Simulation summary

| crystal | symmetry | case | functional | remark | result |
|---|---|---|---|---|---|
| K3Rh3Te5Se | Cm | - | DFT-PBEsol | doubtful | mean electronic relative permittivity 16.05; long-wavelength refractive index (mean over directions) 4.007 |
| ordered Mg0.5Zn0.5Te | P-4m2 | +1.2% strain applied along the [001] axis | DFT-r2SCAN | - | calculated smallest direct gap 2.093 eV |
| TiTeH2 | Cm | - | HISS+SOC | - | calculated band gap 0.00 eV |
| CaCd2In intermetallic | Fm-3m | - | DFT-r2SCAN | - | volume 24.1 Å³/atom |